DFT results

Compound, Space group, System, Theory, T_N (fit to magnetic configurations) [K]
Ba2NiWO6, Fm-3m, transition: Néel, "r2SCAN+U fit to orders, Monte Carlo", 32